Simulation summary

Formula & Space group & Case & Functional & Remark & Result \\
\hline
Ca5Ag3 intermetallic & Fmmm & - & r2SCAN+D3(BJ) & - & density of states N(E) averaged over approximately E_F ± 0.4 eV 0.650 states/eV per atom \\
rock-salt InAs & Fm-3m & Sc substituting for In, 1 in 16 & r²SCAN & doubtful & energy of substitution -2.3 eV \\
CaMg3 intermetallic & P63/mmc & (10-11) facet, 11.8 Å film & r²SCAN & - & ⟨d_NN⟩ 3.175 angstrom; film thickness measured between the outermost atomic centers 10.95 angstrom; minimum interatomic distance 3.054 angstrom \\
Hf16AgAu15In16 & I-43m & - & PBEsol & - & computed largest gap near E_F 0.318 eV; computed energy of the lowest unoccupied state relative to the highest occupied state 0.318 eV \\
kesterite Cu2ZnGeTe4 & - & Sn atom occupying a Te lattice site, 1 in 16 & LDA & doubtful: it includes the strain energy of another functional's geometry & energy of substitution 1.2 eV \\
IrAuSn4 intermetallic & P4/mmm & (101) facet, 7.5 Å film & HISS & - & density of states N(E) averaged over approximately E_F ± 0.2 eV 0.312 states/eV per atom \\
Ag2AlF5 & - & (010) film, about 14 Å thick (on the ordered crystal's own axes), with H for the outermost F & PBEsol & - & geometric thickness (center to center of the outermost atoms) 13.33 angstrom; nearest-neighbour distance from a substitution site to the rest of the slab 1.750 angstrom \\
Au2Ga2Sb & P63/mmc & (0001) surface, 6.4 Å film & r²SCAN & - & specific surface energy 0.7 J/m² \\
SnGe4STe2Se2 & Pm & - & PET-OMat-S (machine-learned potential) & - & θ_D from the mean sound velocity 180.8 K \\
aluminum tin tungsten oxide (Al2SnWO8) & Cm & Sb atom occupying a Sn lattice site, 1 in 4 & HSE06 & - & computed largest gap near E_F 2.211 eV; computed energy of the lowest unoccupied state relative to the highest occupied state 1.270 eV; total magnetic moment per cell 1 μ_B; largest local spin magnetic moment μ_spin 0.426 μ_B \\
YNiGa intermetallic & Pnma & (010) facet, 8.5 Å film & optB86b-vdW & - & density of states N(E) averaged over approximately E_F ± 0.2 eV 0.711 states/eV per atom \\
Sc5RhGa4 intermetallic & P4/mmm & (101) facet, 12.9 Å film & PBEsol & - & specific surface energy 1.6 J/m² \\
Fe6Ge2P & P-62m & - & HSE06 & doubtful: it includes the strain energy of another functional's geometry & heat of formation 0.0 eV per atom \\
Cs2Cu3SnF12 & R-3m & - & PBEsol & not the ground state & computed energy of the lowest unoccupied state relative to the highest occupied state 0.073 eV \\
WRh6Sn & P4/mmm & - & r²SCAN & - & density of states N(E) averaged over approximately E_F ± 0.4 eV 0.634 states/eV per atom \\
Y2H2BrI3 & P3m1 & - & B1WC & - & computed largest gap near E_F 3.823 eV; computed energy of the lowest unoccupied state relative to the highest occupied state 3.823 eV \\
Ti3CN2 & Cmcm & - & LDA & - & computed electronic band gap 0.0 eV \\
Pb4F7I & Cmcm & neutral F vacancy (11-fold site), 24-atom cell, from the pure elements & optB88-vdW & - & defect formation energy 5.3 eV \\
potassium sodium scandium fluoride (K2NaScF6) & - & (100) surface slab, about 12 Å thick, with Br for the outermost F & PBEsol & - & ⟨d_NN⟩ 2.209 angstrom; geometric thickness (center to center of the outermost atoms) 12.83 angstrom; nearest-neighbour distance from a substitution site to the rest of the slab 2.522 angstrom \\
Ga7As5Sb2 & Cm & neutral As on the Ga site (site 2 of 7), 42-atom cell, from the pure elements & vdW-DF & doubtful: it includes the strain energy of another functional's geometry & defect formation energy 2.3 eV \\
Rh6PtGa intermetallic & C2/m & neutral Ga vacancy defect, 32-atom cell, from the pure elements & r²SCAN & - & defect formation energy 3.0 eV \\
InSiTe3 & P-31m & Co atom occupying a Te lattice site, 1 in 18 & r²SCAN & - & total magnetic moment per cell 1 μ_B; largest local spin magnetic moment μ_spin 1.508 μ_B \\
Ti4In5AgAl6 intermetallic & Fmmm & - & MACE-MPA-0 (machine-learned potential) & - & V/N 18 A^3/atom \\
Ti4H3F5 & P-43m & - & LDA & - & density of states N(E) averaged over approximately E_F ± 0.4 eV 0.630 states/eV per atom \\